Within DFT-r2SCAN, SmNiGa2 (Cmmm) is found to have a density ρ of 7.86 g/cm3, a ΔE vs. competing phases of -25 meV per atom and an electronic density of states at the Fermi level N(EF) of 0.51 per eV per atom. Within r²SCAN+rVV10, intermetallic Ta₂Ni₃Ga (P6₃/mmc, hexagonal) is found to have a density ρ of 12.85 g/cm3, a ΔE vs. competing phases of 28 meV per atom, a cohesion energy of 6.09 eV/atom and an electronic density of states at the Fermi level N(EF) of 0.99 per eV per atom. Zr₄C₃O (Cmmm, orthorhombic) was studied in DFT-r2SCAN, where its density ρ equals 6.75 g/cm3, its ΔE vs. competing phases equals 6 meV per atom, its cohesion energy equals 7.58 eV/atom and its electronic density of states at the Fermi level N(EF) equals 0.22 per eV per atom. intermetallic Sr₅Al₉ (R-3m, rhombohedral) was studied in DFT-r2SCAN, where its density ρ equals 3.21 g/cm3, its ΔE vs. competing phases equals -1 meV per atom, its cohesion energy equals 3.25 eV/atom and its electronic density of states at the Fermi level N(EF) equals 0.42 per eV per atom. the dysprosium molybdenum oxide Dy₆MoO₁₂ (R-3, rhombohedral) was studied in DFT-r2SCAN, where its density ρ equals 8.23 g/cm3 and its ΔE vs. competing phases equals -1 meV per atom. Within DFT-r2SCAN, the yttrium zirconium nitride Y₂ZrN₃ (P-3m1, trigonal) is found to have a density ρ of 6.33 g/cm3, a ΔE vs. competing phases of 6 meV per atom, a cohesion energy of 6.68 eV/atom and an electronic density of states at the Fermi level N(EF) of 0.17 per eV per atom. Within DFT-r2SCAN, BaSrTi2O6 (Fm-3m) is found to have a density ρ of 5.57 g/cm3 and a ΔE vs. competing phases of 14 meV per atom. the lanthanum tin antimonide La₂SnSb (R-3m, rhombohedral) was studied in r²SCAN+rVV10, where its density ρ equals 6.16 g/cm3, its ΔE vs. competing phases equals 137 meV per atom, its cohesion energy equals 4.77 eV/atom and its electronic density of states at the Fermi level N(EF) equals 0.70 per eV per atom. intermetallic YPt₂Sn (P6₃/mmc, hexagonal) was studied in DFT-r2SCAN, where its density ρ equals 12.30 g/cm3, its ΔE vs. competing phases equals -32 meV per atom, its cohesion energy equals 5.77 eV/atom and its electronic density of states at the Fermi level N(EF) equals 0.44 per eV per atom. Within DFT-r2SCAN, As₂Se₅ (P-1, triclinic) is found to have a density ρ of 3.99 g/cm3, a ΔE vs. competing phases of 47 meV per atom and a cohesion energy of 2.68 eV/atom. Measurements on As2Se5 (amorphous, glass) find a density of 4.53 g/cm³. Within DFT-r2SCAN, the platinum copper silicide Pt₄Cu₃Si (I4/mmm, tetragonal) is found to have a density ρ of 15.45 g/cm3, a ΔE vs. competing phases of 35 meV per atom, a cohesion energy of 5.25 eV/atom and an electronic density of states at the Fermi level N(EF) of 0.33 per eV per atom. Within DFT-r2SCAN, the barium titanium nitride Ba₅Ti₂N₆ (P-1, triclinic) is found to have a density ρ of 5.51 g/cm3, a ΔE vs. competing phases of -51 meV per atom and a cohesion energy of 4.95 eV/atom. the zirconium tungsten silicide ZrWSi (Pnma, orthorhombic) was studied in DFT-r2SCAN, where its density ρ equals 9.97 g/cm3, its ΔE vs. competing phases equals -24 meV per atom, its cohesion energy equals 6.79 eV/atom and its electronic density of states at the Fermi level N(EF) equals 0.36 per eV per atom. Within DFT-r2SCAN, intermetallic Y₂MgIr₂ (Immm, orthorhombic) is found to have a density ρ of 9.33 g/cm3, a ΔE vs. competing phases of -29 meV per atom, a cohesion energy of 5.64 eV/atom and an electronic density of states at the Fermi level N(EF) of 0.46 per eV per atom. 1T-NiTe2 (P-3m1) was studied in r²SCAN+rVV10, where its density ρ equals 7.65 g/cm3, its cohesion energy equals 3.52 eV/atom and its electronic density of states at the Fermi level N(EF) equals 0.515 per eV per atom. In experiments on it, the density is 7.575 g/cm³ (melonite, X-ray density). TbSnO₃Cl (C2/m, monoclinic) was studied in DFT-HSE06, where its density ρ equals 6.11 g/cm3 and its ΔE vs. competing phases equals 29 meV per atom. Within r²SCAN+rVV10, zinc-blende InBi is found to have a density ρ of 7.10 g/cm3, a ΔE vs. competing phases of -39 meV per atom, a cohesion energy of 2.64 eV/atom and an electronic density of states at the Fermi level N(EF) of 0.02 per eV per atom. Within DFT-r2SCAN, intermetallic Co₅Pt₄ (I4/mmm, tetragonal) is found to have a density ρ of 15.23 g/cm3, a ΔE vs. competing phases of 23 meV per atom, a cohesion energy of 5.26 eV/atom and an electronic density of states at the Fermi level N(EF) of 0.78 per eV per atom. Within r²SCAN+rVV10, C16 Zr₂Ni is found to have a density ρ of 7.37 g/cm3, a ΔE vs. competing phases of -4 meV per atom, a cohesion energy of 5.93 eV/atom and an electronic density of states at the Fermi level N(EF) of 0.94 per eV per atom. As measured, Zr2Ni (I4/mcm) has a density of 7.234 g/cm³ (single crystal, 293 K). Within DFT-r2SCAN, KWTeO4F3 (P21/c) (no spin) is found to have a density ρ of 5.12 g/cm3 and a cohesion energy of 4.77 eV/atom. intermetallic VMo₅ (Cmmm, orthorhombic) was studied in DFT-r2SCAN, where its density ρ equals 9.64 g/cm3, its ΔE vs. competing phases equals -2 meV per atom, its cohesion energy equals 5.53 eV/atom and its electronic density of states at the Fermi level N(EF) equals 0.48 per eV per atom. Within DFT-r2SCAN, the calcium silicide Ca₃Si₄ (Immm, orthorhombic) is found to have a density ρ of 2.47 g/cm3, a ΔE vs. competing phases of 26 meV per atom, a cohesion energy of 4.07 eV/atom and an electronic density of states at the Fermi level N(EF) of 0.47 per eV per atom. Sb₅Se₈ (F-43m, cubic) was studied in DFT-r2SCAN, where its density ρ equals 4.97 g/cm3, its ΔE vs. competing phases equals 76 meV per atom, its cohesion energy equals 2.73 eV/atom and its electronic density of states at the Fermi level N(EF) equals 0.42 per eV per atom. Within DFT-PBEsol, intermetallic Sr₂Rh₃Zn (R-3m, rhombohedral) is found to have a density ρ of 8.19 g/cm3, a ΔE vs. competing phases of -14 meV per atom and an electronic density of states at the Fermi level N(EF) of 0.73 per eV per atom.